HSE06 hybrid DFT run on an O vacancy holding one H in amorphous InGaZnO4, mean over 3 sites with 1 Ga + 2 Zn around the site, Fermi level at the conduction band minimum, against ½O2 and ½H2 (remark: a learned potential made the glass; not checked against measurements) finished: defect formation energy E^f[X^q] for q = +1 = 2.71 eV
optB88-vdW//rev-vdW-DF2 run on decomposition of chemisorbed or physisorbed SiFI₃ to surface-bound SiFI₂ and I on Ni/Si-terminated NiSi(111) (remark: the same calculation in rev-vdW-DF2 missed its lab check) finished: Ea from the adsorbed reactant = 0.14 eV, transition-state energy referenced to the vapor-phase reactant = -0.69 eV
r2SCAN meta-GGA run on amorphous In-Ga-Zn oxide (In:Ga:Zn = 4:2:3), O atom (bonded to 2 In and 1 Zn at 1.94 to 2.06 Å), defect-free, quenched sample 5 (remark: such values missed their lab check; a learned potential made the glass; the sign means little, as η is near 1) finished: C_Q (e²qQ/h) of ¹⁷O = -5.43 MHz, electric field gradient asymmetry parameter = 0.92
r2SCAN+rVV10 run on single W atom on S-deficient freestanding monolayer 1H-MoS₂, two neighbouring S atoms removed from the top surface, at the top of the penetration barrier finished: energy cost of deforming the sheet = 4.21 eV
HSE06 on r2SCAN geometries run on amorphous indium zinc oxide with an atomic In:Zn ratio of 5:1, Zn atom (bonded to 5 O at 2.02 to 2.07 Å), non-defective cell, melt-quench realization 1 (remark: such values missed their lab check; a learned potential made the glass) finished: C_Q (e²qQ/h) of ⁶⁷Zn = 17.7 MHz
RPBE ΔSCF on r2SCAN+rVV10 geometries run on bare Rh(111), surface Rh atom (bonded to 9 Rh, and to Al of the adsorbate; level with the adsorbate-free surface's top heavy atom) beside reacted AlMe2Cl (split into CH3AlCl (on Rh) and CH3 (on Rh)), coverage 1.01 per nm² (remark: its lab check passed, but had no case like this; other products may be lower) finished: Rh 3d5/2 BE (vs. EF, one-point calibration to experiment) = 306.85 eV, Rh 3d5/2 CLS relative to the substrate component = -0.37 eV
r2SCAN+rVV10 run on clean Si-Co-Si trilayer-terminated CoSi₂(111), N atom (bonded to 2 C and Si, and to Si of the surface; one of 2 alike) of intact adsorbed SiH2(NEt2)2, surface coverage 0.91 nm⁻² (remark: partly dissociated, with a bond stretched by over 18%; at best metastable, as a reacted form is lower) finished: d_min(N–C) = 1.48 Å, largest bonded N–C distance = 1.49 Å, bonded N–Si distance = 2.07 Å, adsorbate–substrate bond distance d(N–Si) = 1.87 Å, vertical distance above the highest heavy atom of the adsorbate-free surface = 2.0 Å
CCSD(T)//ωB97X-D3(BJ) run on gaseous Bi(NMe2), name: (dimethylamido)bismuth (remark: not checked against measurements; a ground state's spin is unsure; spin-contaminated) finished: adiabatic ionization energy = 6.79 eV
harmonic transition-state theory on optB88-vdW//rev-vdW-DF2 run on the reaction CCHCHCHCHC* → CCHCHCCHC* + H* on Ru(10-11) (remark: the same calculation in rev-vdW-DF2 missed its lab check on barriers) finished: log10 k_fwd (s⁻¹) at 200 °C = 11.1, log10 k_fwd (s⁻¹) at 300 °C = 11.5, log10 k_fwd (s⁻¹) at 400 °C = 11.8, log10 kb (s⁻¹ per site, unit coverages) at 300 °C = 6.8
optB88-vdW//rev-vdW-DF2 run on decomposition of chemisorbed or physisorbed CH₂N to surface-bound CH₂ and N on Al/Ir-terminated IrAl(110) (remark: the same calculation in rev-vdW-DF2 missed its lab check) finished: Ea from the adsorbed reactant = 2.00 eV
HSE06 on r2SCAN geometries run on amorphous gallium zinc oxide with an atomic Ga:Zn ratio of 5:1, Ga atom (neighbours O at 1.82, 1.83, 1.87 and 1.87 Å; nearest metal Ga at 3.05 Å; 4.28 Å from the defect) at an O vacancy holding one H (charge 0; as H on metal; the missing O was bonded to 3 Ga; nearest metals Ga at 1.7 Å, Ga at 2.2 Å, Ga at 2.3 Å, Zn at 3.2 Å and Ga at 3.5 Å) (remark: a learned potential made the glass; this form is never the stable one in HSE06) finished: l = 0 component of the spin population in the atom's PAW augmentation sphere = 0.004 electrons, spin-up minus spin-down p occupancy of the atom's PAW sphere = 0.003 electrons, d-orbital spin population in the atom's PAW sphere = 0.001 electrons
ωB97M-V without VV10//ωB97X-D3(BJ) run on gaseous La(OMe), name: methoxolanthanum (remark: not checked against measurements) finished: isotropic static electronic polarizability = 30.5 Å3
r2SCAN on r2SCAN+rVV10 geometries run on amorphous SiO2 with one OH group to six Si (modelled as Si36O75H6), reaction Si-O + HF → Si-F + H-O of one molecule with one Si-O bond, at one 1.64 Å bond picked for a low transition state, with the attacked Si bonded to 4 O, and the leaving O to 2 Si at an angle of 120° to the bond (remark: barely checked against measurements; the glass is a bond-switching model; probably about 0.2 eV too low, to judge by coupled cluster on molecules) finished: activation energy Ea from the lowest-energy pre-reaction state at the bond = 1.03 eV
DFT (PBEsol) run on zinc blende SiGe [F4̄3m], Hᵢ center, chemically ordered alloy, most stable configuration on the diffusion path (remark: not checked against measurements) finished: lowest eigenvalue of the elastic dipole tensor in charge state -1, with the Fermi level at the VBM (positive for lattice expansion) = -1.0 eV, elastic dipole tensor, middle principal component, q = -1, EF at VBM, positive if the defect expands the lattice = 0.8 eV, maximum principal elastic dipole, charge -1, EF − E_VBM = 0 (positive for expansion) = 0.8 eV
ωB97X-D3(BJ) run on gaseous CCl2BrI⁻, doublet, anion of: bromodichloroiodomethane finished: unpaired spin population on bromine from Hirshfeld analysis = 0.07, unpaired spin population on iodine from Hirshfeld analysis = 0.41
r2SCAN+rVV10 run on OSG (SiCOH) with two methyl groups per three Si atoms (modeled as Si₂₇C₁₈O₄₅H₅₄), reaction Si-O + CH3OH → Si-OCH3 + H-O of one molecule with one Si-O bond, at one 1.63 Å bond selected for low transition-state and product energies, attacked Si coordinated by 4 O, leaving O by 2 Si, Si–O–Si angle 126° (remark: not checked against measurements; the glass is a bond-switching model) finished: initial-state energy (molecule next to the bond) referenced to the free gas and the bare glass = -0.58 eV
RPBE//rev-vdW-DF2 run on (100) facet of CoSi, Co/Si-terminated, with adsorbed OH, lateral cell area: 1.17 nm² (remark: not checked against measurements; the surface itself rearranges) finished: average formation energy per adsorbate at a coverage of 6.8 nm⁻², relative to gas-phase H₂O and H₂ = -0.33 eV, average formation energy per adsorbate at a coverage of 8.5 nm⁻², relative to gas-phase H₂O and H₂ = -0.25 eV, average formation energy per adsorbate at a coverage of 13.7 nm⁻², relative to gas-phase H₂O and H₂ = 0.02 eV
r2SCAN+rVV10 run on bare (001) surface of monoclinic HfO₂, etch step CH2F2(g) → CH2F (on 1 Hf and 1 O) + F (on 2 Hf) (CH2F2 breaking its C-F bond), A = 1.06 nm² per surface cell (remark: the surface is metastable, as it has a lower form) finished: Bader charge of the reacting Hf atom at the transition state = 2.72 e, Bader charge of the reacting O atom at the transition state = -1.28 e, Bader charge of the reacting C atom at the transition state = 0.83 e, Bader charge of the reacting F atom at the transition state = -0.74 e
ωB97M-V/C-PCM//B3LYP-D4 run on HF-induced rupture of the Si–Si bond in the model silicon cluster SiH(SiH₃)₂-SiH₃ in water with HCl present, direct mechanism with no adduct intermediate, 3 additional explicit waters, preformed etchant complex at 1 mol/L (remark: this method missed its lab check; the change with temperature is unreliable) finished: base-10 logarithm of the per-bond Eyring rate in s⁻¹ at 80 °C and a pre-associated etchant concentration of 1 mol L⁻¹ = -9.4
harmonic transition-state theory on optB88-vdW//rev-vdW-DF2 run on dissociation step *CH₃C(CH₂)O → *CH₃CO + *CH₂ on the (110) facet of Mo (remark: the same calculation in rev-vdW-DF2 missed its lab check on barriers) finished: log10 k_fwd (s⁻¹) at 200 °C = 6.4, log10 k_fwd (s⁻¹) at 300 °C = 7.6, log10 k_fwd (s⁻¹) at 400 °C = 8.4, log10 kb (s⁻¹ per site, unit coverages) at 300 °C = 3.9
ωB97M-V/SMD//B3LYP-D4 run on H₃PO₄ attack on cluster-modeled low-k organosilicate (Si(CH₃)₂(OH)-OH) in water with Si-O bond rupture, 3 additional explicit water molecules, 1 M etchant, direct pathway without adduct formation (remark: this method missed its lab check) finished: gas-phase electronic energy term in the Gibbs free energy barrier ΔG‡ at 25 °C = -51.4 kJ/mol, solvation part of ΔG_act (continuum model, T = 25 °C) = 73.8 kJ/mol, zero-point component ΔE_ZPE of the Gibbs activation energy at 25 °C = 11.3 kJ/mol, ΔH‡_thermal (25 °C, excl. ZPE) = -3.1 kJ/mol, ΔG‡ − ΔH‡ at 25 °C (entropic term, −TΔS‡) = 59.5 kJ/mol
rev-vdW-DF2//r2SCAN+rVV10 run on a-SiO₂ (4.1 OH/nm²), etch step (*O)Si(OH)3 + H2O(g) → *OH + Si(OH)4(g) (H2O breaking the last Si-O back bond, with a neighbouring group of the surface as the proton's relay; once the site has reacted with 2 H2O), reaction site: Si, initial bonds to O: 1.61, 1.61, 1.63 and 1.65 Å, bond broken: 1.63 Å, cell area: 1.45 nm² (remark: r2SCAN+rVV10 missed its lab check on barriers; one patch of a glass that a learned potential made; one site of one small amorphous model; the surface is metastable, as it has a lower form) finished: E(TS) − E(adsorbed reactants) = 1.33 eV, TS energy relative to isolated reactants = 0.66 eV, energy barrier for the back reaction from the adsorbed product complex = 0.92 eV, overall barrier height (greatest energy of any state above any preceding one, desorption steps included) = 1.44 eV
r2SCAN+rVV10 run on W4 cluster on Ag(111), lowest-energy 3D or upright configuration finished: minimum W–W distance within the cluster = 2.40 Å, shortest interatomic distance to Ag in the surface = 2.76 Å, total Bader charge of the cluster = 0.95 e, sum of the Hirshfeld spin moments of the cluster atoms = 0.0 μB, cluster–support adhesion energy, E_adh (gas-phase cluster fixed in the adsorbed geometry as reference, positive for binding) = 6.53 eV
PBEsol on HSE06 geometries run on MgO, C_O center, charge +1, spin 3/2, about Oh symmetry, nucleus: C with 6 Mg at 2.25 Å, part of the defect and with the most spin finished: carbon-13 contact hyperfine coupling = 17.2 MHz, ¹³C anisotropic hyperfine parameter b (A∥ = a + 2b) = 0.00 MHz, spin density integrated over the atom's Voronoi cell = 2.050 electrons
RPBE//rev-vdW-DF2 run on reaction Ir(cod)Cp(g) + 1/2 chd(g) → Ir(s) + cod(g) + 1/2 C6H6(g) + CpH(g), chd: 1,3-cyclohexadiene, cod: 1,5-cyclooctadiene (remark: this method missed its lab check, putting depositions too far uphill) finished: ΔE_elec of reaction = -0.52 eV, ΔrG at 200 °C, pi = 1 bar for every gas = -1.46 eV, ΔrG at 300 °C, pi = 1 bar for every gas = -1.65 eV, ΔrG at 400 °C, pi = 1 bar for every gas = -1.84 eV
r2SCAN meta-GGA run on non-crystalline In–Ga–Zn oxide with [In]:[Ga]:[Zn] = 1:3:6, O atom (bonded to 3 Zn; 3.59 Å from the defect) at an O vacancy holding one H (charge +1; as H on metal; the missing O was bonded to 2 Ga and 1 Zn; nearest metals Ga at 1.8 Å, Zn at 2.3 Å, Ga at 2.3 Å, Zn at 3.1 Å and Ga at 3.1 Å) (remark: such values missed their lab check; a learned potential made the glass) finished: C_Q (e²qQ/h) of ¹⁷O = 4.51 MHz, electric field gradient asymmetry parameter = 0.73
scalar-relativistic ωB97M-V run on pair of neutral F and Cu atoms in vacuum, CM-frame energies, classical scattering off the repulsive wall of the lowest electronic state found (remark: not checked against measurements) finished: transport cross section at 100 eV = 2.30 Å², transport cross section at 300 eV = 1.32 Å², transport cross section at 1000 eV = 0.645 Å², transport cross section at 3000 eV = 0.298 Å²
r2SCAN meta-GGA run on orthorhombic LaNi₅P₃ [Cmcm], structure optimized with r2SCAN, axes chosen so that b > c > a finished: areal ballistic conductance for transport normal to the (111) plane = 0.462 ×10¹⁵ S/m²
PBE0-D4//rev-vdW-DF2 run on the sublimation 1/2 Cu2(C10H21N2O)2(s) → CuC10H21N2O(g) (C10H21N2O has SMILES CC(C)N=C([N-]C(C)C)OC(C)C), molecular crystal, space group P21/c, 4 formula units per primitive cell, an ordered model of a disordered crystal (remark: the same calculation in rev-vdW-DF2 missed its lab check on differences between like compounds) finished: electronic sublimation energy (no vibrational corrections) = 286.6 kJ/mol, sublimation enthalpy at 298 K from the static energy with a −2RT correction = 281.6 kJ/mol
r2SCAN + one-dimensional multiphonon theory with HSE06 coupling run on GaN, Ga_N center, M_tot = 1 μ_B at q = +3, M_tot = 2 μ_B at q = +2, metastable state at q = +2 (remark: one charge is never the lowest (negative U); a lower electronic state was found; one vibration describes it poorly; the carrier changes its orbital on the way; from an extrapolated curve; other routes probably dominate; depends on where the coupling is taken; such values missed their lab check badly, and real capture can be far faster) finished: direct non-radiative multiphonon capture cross-section for electrons at room temperature, defect initially in charge state +3 = 5.4e-19 cm²
rev-vdW-DF2 run on reaction Al(acac)(CH3)* → Al(CH3)* + acac* on Co(0001), acac: acetylacetonate finished: d(Al–O) at the transition state for the bond being cleaved = 2.71 Å, transition-state imaginary-mode wavenumber with immobile slab atoms, sign dropped = 77 cm^-1, Bader charge on the adsorbate in the transition state (net) = -0.19 e, change in forward activation energy on including zero-point energy = -0.04 eV
PBEsol (partly with r2SCAN force constants) + T-matrix and Boltzmann transport run on AlAs, Ti_Al center, +1 charge state, 1 × 10²⁰ defects per cm³, excluding phonon scattering by free carriers (remark: the same calculation in r2SCAN missed its lab check on dopants that give free carriers; the defect's scattering is probably a little low) finished: suppression of the phonon thermal conductivity at room temperature = 52 %, increase in thermal resistivity at room temperature = 15 m K/kW